DFT results

formula  case  functional  remark  E_des of the gas-phase product [eV]
OH-terminated amorphous SiO2 (4.1 OH nm⁻²)  reaction O-H* + SiH(NMe2)3 → O-Si(NMe2)3* + H2 (first ligand exchange), slab area 1.45 nm² per cell  HSE06-D3(BJ)//r2SCAN+rVV10 with a ωB97M-V cluster correction  not checked against measurements; includes a rearrangement after desorption; one patch of a glass that a learned potential made  -0.15